| Compound | Case | Functional | Remark | Result |
|---|---|---|---|---|
| amorphous SiO2 with 4.1 OH per 100 Å² of surface | reaction O-[C4H12NSi]* + MoO2Cl2 → O-MoOCl2(O[C4H12NSi])* at a full inhibitor layer of bis(dimethylamino)dimethylsilane (bound by SiMe2(NMe2)2 + H* → SiC4H12N* + C2H7N; 2.1 per nm²), less one molecule per cell,, 1.45 nm² cell, gas at 10 Pa | transition-state theory on r²SCAN+rVV10 | not checked against measurements; from a constrained structure, not a true saddle; one patch of a glass that a learned potential made; the reference layer relaxed to a lower form; the slab has a lower form; with estimated vibrations | log10(ν / s⁻¹) of the reaction out of the adsorbed state at 400 °C 13.2; log10 of the first-order rate constant for reaction of the adsorbed species, in s⁻¹, at 400 °C 1.3 |
| bare (0001) face of ruthenium | reaction [C4H7O]* + Ru(tmm)(CO)3 → [C4H7O]Ru(tmm)(CO)2* + CO (Ru(tmm)(CO)3 = tricarbonyl(trimethylenemethane)ruthenium) at a full inhibitor layer of butanal (bound by butanal → C4H7O* + ½ H2; 3.8 per nm²), 1.57 nm² cell, gas at 10 Pa | transition-state theory on r²SCAN+rVV10 | not checked against measurements; from a constrained structure, not a true saddle; with estimated vibrations | log10(ν / s⁻¹) of the reaction out of the adsorbed state at 250 °C 12.5; log10 of the first-order rate constant for reaction of the adsorbed species, in s⁻¹, at 250 °C -9.2 |